Calculated properties

zinc blende BP (F-43m, cubic); GW (G0W0 from PBE); calculated band gap: 1.98 eV [measured: band gap 2.1 eV (zincblende, 300 K)]
GeSi2 (P3m1); GGA-PBEsol; formation energy: 0.03 eV/atom